With r2SCAN, we obtain for EuPt4In (space group F-43m) an average volume per atom of 18.6 Å^3/atom.
Calculations on titanium copper antimonide (Ti5CuSb3) (space group No. 193) with r2SCAN yield a spectral extent of optical hyperbolicity of 0.00 eV and a mean imaginary dielectric constant ε₂ due to interband transitions at wavelengths of 800 to 2500 nm of 36.
Calculations on niobium vanadium manganese boride (Nb2VMn5B2) (space group No. 127) with r2SCAN yield a magnetization M of 0.60 Bohr magnetons per atom.
With r2SCAN, we obtain for the La-Ag-Zn compound La8Ag2Zn (space group No. 12) a bulk modulus B0 of 32 GPa.
Calculations on cesium rubidium potassium hydride (Cs2Rb3KH6) (space group No. 12) with r²SCAN+rVV10 shifted to the HSE06 gap yield a long-wavelength refractive index of 1.65, an ion-clamped dielectric constant of 2.72, a refractive index at 589 nm of 1.70, a Δn (long-wavelength limit) of 0.002, a birefringence value (Δn) at λ = 589 nm of 0.002 and an Abbe value of 16.
Calculations on FeNi (space group C2/m) with r2SCAN yield a spectral extent of optical hyperbolicity of 0.00 eV and a mean imaginary dielectric constant ε₂ due to interband transitions at wavelengths of 800 to 2500 nm of 28.
Calculations on C15H12N2O4 (space group No. 2) with r²SCAN+rVV10 yield a minimum hydrogen–nitrogen bond distance d_min of 1.02 Å, a minimum carbon–hydrogen bond distance d_min of 1.08 Å, a minimum carbon–oxygen bond distance d_min of 1.22 Å, a minimum oxygen–nitrogen bond distance d_min of 1.23 Å and a minimum C–C interatomic distance of 1.38 Å.
Calculations on Cu2V2O7 (space group Fdd2) with r2SCAN yield a band gap pressure coefficient of -11.8 meV/GPa, a calculated band-gap deformation potential dE_g/d ln V of 0.80 eV, a calculated volume deformation potential of the minimum direct band gap of 0.71 eV, a volume scaling exponent of the magnetic moment of 0.25 and a bulk modulus (K) of 67.7 GPa. In the lab, Cu2V2O7 (phase not stated) shows a bulk modulus of 64 GPa.
With r2SCAN, we obtain for CaAgSF (space group No. 129) an EFG tensor eigenvalue Vzz for S of 4.86 ×10²¹ V/m², a (Vxx − Vyy)/Vzz at the S site of 0.00, a magnitude of CQ(S) of 8.15 MHz, a highest nuclear quadrupole resonance frequency of sulfur of 4.08 MHz, an EFG tensor eigenvalue Vzz for F of 0.27 ×10²¹ V/m² and a (Vxx − Vyy)/Vzz at the F site of 0.00.
With r²SCAN+rVV10 shifted to the HSE06 gap, we obtain for Sr8P5Cl (space group No. 82) a calculated E_onset − Eg of 0.12 eV, a direct absorption onset at α = 10 μm⁻¹ of 2.67 eV, a linear absorption coefficient (direct transitions, 589 nm) of 0.00 per μm and an ideal PCE at 0.5 μm absorber thickness (direct transitions only) of 16.0 %.
With r2SCAN, we obtain for ThPb (space group I41/amd) a density of states at the Fermi energy of 0.86 per eV per atom.
With r²SCAN+rVV10, we obtain for Ba8Rh3Se (space group R-3m) a ΔEf of -0.51 eV/atom.